DFT results

Q: What does HSE06 hybrid DFT give for Sn2BaTe3 (010) in C2/c, no. 15 (t_film = 9.9 Å)?
A: The surface energy is 0.22 J/m2.

Q: What does PET-OMat-S (machine-learned potential) give for the (110) surface of HfTiNbSn in P4mm (4.9 Å film)?
A: The surface energy is 1.42 J/m2.

Q: What does HSE06 hybrid DFT give for Ti4C3Bi (11-20) in R-3m, no. 166 (t_film = 7.9 Å) (remark: doubtful: it includes the strain energy of another functional's geometry)?
A: The surface energy is 2.34 J/m2.

Q: What does r2SCAN meta-GGA give for the (101) surface of Sc2PdCu2 in P4/mbm (12.3 Å film)?
A: The surface energy is 1.41 J/m2.